DFT results

With r²SCAN, we obtain for the (10-10) surface of AuCuSb2 [P-3m1] (11.1 Å film) a work function of 4.5 eV.

With GGA-PBE, we obtain for Sb replacing Se in a sheet of PtSe2 (4.17% Sb doping) (remark: doubtful) a work function of 5.4 eV.

Experiment gives NbN (phase not stated) a work function of 3.92 eV. With r²SCAN, we obtain for a (11-20)-oriented WC-type NbN surface (d_slab = 5.9 Å) a work function of 4.1 eV.

Calculations on a (010)-oriented SnGeSb2Se2Te3 surface [Cm] (d_slab = 8.9 Å) with rSCAN yield a work function of 4.8 eV.

With GGA-PBE, we obtain for a (010)-oriented TiTaSi4 surface [Amm2] (d_slab = 7.1 Å) a work function of 4.8 eV.

Calculations on the (0001) surface of Mg3Au [P63/mmc] (4.3 Å film) with GGA-PBE yield a work function of 3.0 eV.

With GGA-PBEsol, we obtain for a (0001) film of Cu (about 13 Å thick, with Ir for the outermost Cu) a work function of 5.8 eV.

Calculations on a sheet of HfZrS3Te [Cm] (2 layers) with DFT-LDA (remark: doubtful) yield a work function of 5.4 eV.

With GGA-PBEsol, we obtain for a (111)-oriented Sr2CoH6 surface [Fm-3m] (d_slab = 4.3 Å) a work function of 1.3 eV.

Calculations on the (100) surface of PtGe2 [Pnnm] (14.6 Å film) with BLYP yield a work function of 4.5 eV.

Calculations on a (11-20)-oriented δ-AuSn surface [P63/mmc] (d_slab = 4.3 Å) with DFT-LDA yield a work function of 4.3 eV.

Calculations on the (010) surface of FeB-type TiSi [Pnma] (7.2 Å film) with GGA-PBE yield a work function of 4.0 eV.

In the lab, TiSi2 (Fddd) shows a work function of 4 eV. Calculations on a (100)-oriented C54 TiSi2 surface (d_slab = 6.0 Å) with GGA-PBE yield a work function of 4.0 eV.

Measurements on NiSi (Pnma) find a work function of 4.82 eV. Calculations on a (100)-oriented orthorhombic NiSi surface [Pnma] (d_slab = 10.4 Å) with GGA-PBEsol yield a work function of 4.9 eV.

Calculations on a (10-10)-oriented ScNbC2 surface [R-3m] (d_slab = 5.5 Å) with GGA-PBEsol yield a work function of 3.9 eV.

Calculations on a (10-10)-oriented RuNi surface [R-3m] (d_slab = 6.0 Å) with GGA-PBE yield a work function of 4.8 eV.